First-principles data

According to DFT (r2SCAN), the SrRh$_{2}$Ge$_{2}$(001) surface (I4/mmm, no. 139) has a vacuum work function of 1.61 eV. At the DFT (PBE) level, the (110) surface of Ni2ZnGe (Fm-3m) (no spin) shows a vacuum work function of 4.70 eV. According to DFT (r2SCAN), the BaIr$_{2}$Al$_{4}$(110) surface (I4/mcm, no. 140) has a vacuum work function of 1.93 eV. According to DFT (PBE), the (01-11) surface of trigonal BaSi2 (P-3m1) has a vacuum work function of 3.29 eV. At the DFT (PBE) level, the (010) surface of Ba2La7In3N3 (Cmmm) shows a vacuum work function of 2.11 eV. According to DFT (PBE), the LiBa$_{2}$Pt$_{2}$(011) surface (Immm, no. 71) has a vacuum work function of 2.14 eV. According to DFT (r2SCAN), the Pt$_{5}$Si$_{2}$(100) surface (C2/c, no. 15) has a vacuum work function of 5.05 eV. At the r2SCAN+rVV10 level, the (0001) surface of Sr2CuSi (P63/mmc) shows a vacuum work function of 3.16 eV. At the DFT (r2SCAN) level, the (11-20) surface of NbAu2 (P6/mmm) shows a vacuum work function of 5.09 eV. At the DFT (r2SCAN) level, the BaGa$_{2}$Si$_{2}$(103) surface (I4/mmm, no. 139) shows a vacuum work function of 3.53 eV. At the DFT (r2SCAN) level, the Ba$_{2}$Pd$_{3}$Tl(11$\bar{2}$0) surface (R$\bar{3}$m, no. 166) shows a vacuum work function of 2.66 eV. According to DFT (PBE), the LaRe$_{2}$(111) surface (Fd$\bar{3}$m, no. 227) has a vacuum work function of 2.32 eV. At the r2SCAN+rVV10 level, the La$_{5}$P$_{4}$Se(001) surface (Immm, no. 71) shows a vacuum work function of 2.66 eV. At the r2SCAN+rVV10 level, the (110) surface of BeAlB (F-43m) shows a vacuum work function of 4.47 eV. At the r2SCAN+rVV10 level, the ThNi$_{2}$Ge$_{2}$(103) surface (I4/mmm, no. 139) (spin-restricted) shows a vacuum work function of 4.10 eV. According to DFT (PBE), the LaSn(131) surface (Cmcm, no. 63) has a vacuum work function of 3.09 eV. At the r2SCAN+rVV10 level, the (001) surface of SrTh3Ni4 (Pmmn) shows a vacuum work function of 2.73 eV. At the DFT (PBE) level, the (001) surface of ThCr2Si2-type KNi2Se2 (I4/mmm) (no spin) shows a vacuum work function of 1.54 eV. At the r2SCAN+rVV10 level, the BaSrSb(112) surface (I4/mmm, no. 139) shows a vacuum work function of 2.74 eV. At the DFT (r2SCAN) level, the CuAl2-type Ta$_{2}$Ni(101) surface (spin-restricted) shows a vacuum work function of 4.33 eV. At the DFT (PBE) level, the La$_{2}$Tl(11$\bar{2}$0) surface (P6$_{3}$/mmc, no. 194) shows a vacuum work function of 3.26 eV. At the DFT (r2SCAN) level, the BaAg(010) surface (Pnma, no. 62) shows a vacuum work function of 2.42 eV. According to DFT (r2SCAN), the LaRuGe$_{3}$(100) surface (I4mm, no. 107) has a vacuum work function of 4.02 eV. At the DFT (r2SCAN) level, the Mg$_{2}$Au(101) surface (Pnma, no. 62) shows a vacuum work function of 3.77 eV.